{"compound": "CaF2", "space_group": "Fm-3m", "system": "P on F's site", "method": "r2SCAN with HSE06 band edges", "zero-phonon transition energy for electron capture by the q = +2 defect [eV]": 5.13, "reorganisation energy λ for electron capture by a centre of charge +2 [eV]": 3.19, "mean phonon energy Eph for capture of an electron by the +2 charge state [meV]": 45, "Huang–Rhys factor (lower bound) for electron capture in the +2 charge state": 71.2, "classical electron capture barrier for charge state +2 [eV]": 0.29, "emission FWHM at 300 K for electron capture in charge state +2 [eV]": 1.06}
{"compound": "ordered Ge0.25Si0.75", "space_group": "P-4m2", "system": "Cu substituting for Ge, atomically ordered alloy", "method": "DD-RSH-CAM", "remark": "this method missed its lab check on levels", "ZPL position for hole capture by a center of charge -1 [eV]": 0.45, "reorganization energy for hole capture by the q = -1 defect [eV]": 0.17, "mean phonon energy of the q → q + 1 hole-capture transition with q = -1 [meV]": 31, "Huang–Rhys factor S (lower bound, hole capture, q = -1)": 5.6, "classical hole capture barrier (q = -1) [eV]": 0.11, "emission peak energy for radiative hole capture in charge state -1 [eV]": 0.28}
{"compound": "3C-SiC", "space_group": "F-43m", "system": "Li substituting for Si", "method": "r2SCAN with HSE06 band edges", "ZPL position for hole capture by a center of charge -1 [eV]": 1.41, "reorganization energy for hole capture by the q = -1 defect [eV]": 0.35, "mean phonon energy of the q → q + 1 hole-capture transition with q = -1 [meV]": 71, "Huang–Rhys factor S (lower bound, hole capture, q = -1)": 5.0, "classical hole capture barrier (q = -1) [eV]": 0.79, "PL band width W(300 K) for hole capture by the -1 state [eV]": 0.40}
{"compound": "zinc-blende GaAs", "space_group": "F-43m", "system": "Ti substituting for Ga", "method": "DD-RSH-CAM", "remark": "this method missed its lab check on levels", "ZPL position for hole capture by a center of charge -1 [eV]": 1.19, "reorganization energy for hole capture by the q = -1 defect [eV]": 0.12, "mean phonon energy of the q → q + 1 hole-capture transition with q = -1 [meV]": 27, "Huang–Rhys factor S (lower bound, hole capture, q = -1)": 4.4, "classical hole capture barrier (q = -1) [eV]": 2.42, "emission peak energy for radiative hole capture in charge state -1 [eV]": 1.07}
{"compound": "zinc-blende Ge0.5Si0.5", "system": "Rh substituting for Si", "method": "r2SCAN with HSE06 band edges", "zero-phonon transition energy for electron capture by the q = +1 defect [eV]": 0.66}
{"compound": "β-Si3N4", "system": "B substituting for N, Wyckoff position 2c, coordinated by 3 Si at an average distance of 1.73 Å", "method": "hybrid DFT (HSE06)", "ZPL position for hole capture by a center of charge -1 [eV]": 3.70, "reorganization energy for hole capture by the q = -1 defect [eV]": 1.10, "mean phonon energy of the q → q + 1 hole-capture transition with q = -1 [meV]": 70, "Huang–Rhys factor S (lower bound, hole capture, q = -1)": 15.8, "classical hole capture barrier (q = -1) [eV]": 1.53, "emission peak energy for radiative hole capture in charge state -1 [eV]": 2.60}
{"compound": "hexagonal CdSe", "system": "Cr substituting for Cd", "method": "r2SCAN+rVV10 with HSE06 band edges", "remark": "this method missed its lab check on levels", "zero-phonon transition energy for electron capture by the q = +1 defect [eV]": 0.83, "reorganisation energy λ for electron capture by a centre of charge +1 [eV]": 0.29, "mean phonon energy Eph for capture of an electron by the +1 charge state [meV]": 21, "Huang–Rhys factor (lower bound) for electron capture in the +1 charge state": 14.2, "classical electron capture barrier for charge state +1 [eV]": 0.25, "emission FWHM at 300 K for electron capture in charge state +1 [eV]": 0.30}
{"compound": "ordered In0.125Al0.875N", "space_group": "Cm", "system": "Ag substituting for In, atomically ordered alloy", "method": "DD-RSH-CAM", "zero-phonon transition energy for electron capture by the q = -1 defect [eV]": 2.34, "reorganisation energy λ for electron capture by a centre of charge -1 [eV]": 0.54, "mean phonon energy Eph for capture of an electron by the -1 charge state [meV]": 83, "Huang–Rhys factor (lower bound) for electron capture in the -1 charge state": 6.5, "classical electron capture barrier for charge state -1 [eV]": 1.51, "peak emission energy Eem for electron capture at charge -1 (if radiative) [eV]": 1.80}
{"compound": "ZnTe", "space_group": "F-43m", "system": "Co on Zn's site", "method": "hybrid DFT (HSE06)", "remark": "this method missed its lab check on levels", "ZPL position for hole capture by a center of charge -1 [eV]": 1.57, "reorganization energy for hole capture by the q = -1 defect [eV]": 0.20, "mean phonon energy of the q → q + 1 hole-capture transition with q = -1 [meV]": 18, "Huang–Rhys factor S (lower bound, hole capture, q = -1)": 11.4, "classical hole capture barrier (q = -1) [eV]": 2.35, "emission peak energy for radiative hole capture in charge state -1 [eV]": 1.37}
{"compound": "polar orthorhombic ZrO2", "system": "As substituting for O, site 4a, local environment Zr: 3, O: 1, mean bond length at the site 2.23 Å", "method": "r2SCAN with HSE06 band edges", "remark": "a charge may not be stable; this method missed its lab check on levels", "ZPL position for hole capture by a center of charge -1 [eV]": 3.24, "reorganization energy for hole capture by the q = -1 defect [eV]": 0.81, "mean phonon energy of the q → q + 1 hole-capture transition with q = -1 [meV]": 58, "Huang–Rhys factor S (lower bound, hole capture, q = -1)": 14.0, "classical hole capture barrier (q = -1) [eV]": 1.81, "PL band width W(300 K) for hole capture by the -1 state [eV]": 0.57}
{"compound": "tetragonal PbTiO3", "space_group": "P4mm", "system": "Ru on Pb's site", "method": "r2SCAN with HSE06 band edges", "zero-phonon transition energy for electron capture by the q = +1 defect [eV]": 1.56, "reorganisation energy λ for electron capture by a centre of charge +1 [eV]": 0.78, "mean phonon energy Eph for capture of an electron by the +1 charge state [meV]": 58, "Huang–Rhys factor (lower bound) for electron capture in the +1 charge state": 13.5, "classical electron capture barrier for charge state +1 [eV]": 0.19, "emission FWHM at 300 K for electron capture in charge state +1 [eV]": 0.56}
{"compound": "cubic Y2O3", "space_group": "Ia-3", "system": "interstitial Ti", "method": "r2SCAN with HSE06 band edges", "remark": "a lower state may be missing; an unsure finite-size correction", "ZPL position for hole capture by a center of charge +2 [eV]": 2.94, "reorganization energy for hole capture by the q = +2 defect [eV]": 1.16, "mean phonon energy of the q → q + 1 hole-capture transition with q = +2 [meV]": 55, "Huang–Rhys factor S (lower bound, hole capture, q = +2)": 21.0, "classical hole capture barrier (q = +2) [eV]": 0.68, "PL band width W(300 K) for hole capture by the +2 state [eV]": 0.67}
{"compound": "Si2ON2", "space_group": "Cmc21", "system": "Ba on Si's site", "method": "hybrid DFT (HSE06)", "zero-phonon transition energy for electron capture by the q = -1 defect [eV]": 3.71, "reorganisation energy λ for electron capture by a centre of charge -1 [eV]": 1.27, "mean phonon energy Eph for capture of an electron by the -1 charge state [meV]": 89, "classical electron capture barrier for charge state -1 [eV]": 1.16, "peak emission energy Eem for electron capture at charge -1 (if radiative) [eV]": 2.43, "emission FWHM at 300 K for electron capture in charge state -1 [eV]": 0.82}
{"compound": "rhombohedral MoS2", "system": "B interstitial", "method": "DD-RSH-CAM", "remark": "a lower state may be missing; a charge may not be stable; this method missed its lab check on levels", "zero-phonon transition energy for electron capture by the q = 0 defect [eV]": 0.80, "reorganisation energy λ for electron capture by a centre of charge 0 [eV]": 0.05, "peak emission energy Eem for electron capture at charge 0 (if radiative) [eV]": 0.75, "emission FWHM at 300 K for electron capture in charge state 0 [eV]": 0.12}
{"compound": "ordered Hf0.5Zr0.5O2", "space_group": "P21", "system": "W substituting for Zr, atomically ordered alloy", "method": "DD-RSH-CAM", "ZPL position for hole capture by a center of charge +1 [eV]": 3.58, "reorganization energy for hole capture by the q = +1 defect [eV]": 1.04, "mean phonon energy of the q → q + 1 hole-capture transition with q = +1 [meV]": 77, "Huang–Rhys factor S (lower bound, hole capture, q = +1)": 13.6, "classical hole capture barrier (q = +1) [eV]": 1.54, "emission peak energy for radiative hole capture in charge state +1 [eV]": 2.54}
{"compound": "alpha-Al2O3", "space_group": "R-3c", "system": "Na on Al's site", "method": "r2SCAN with HSE06 band edges + a polaron self-interaction correction", "zero-phonon transition energy for electron capture by the q = -1 defect [eV]": 5.60, "reorganisation energy λ for electron capture by a centre of charge -1 [eV]": 1.47, "mean phonon energy Eph for capture of an electron by the -1 charge state [meV]": 86, "Huang–Rhys factor (lower bound) for electron capture in the -1 charge state": 17.2, "classical electron capture barrier for charge state -1 [eV]": 2.88, "emission FWHM at 300 K for electron capture in charge state -1 [eV]": 0.87}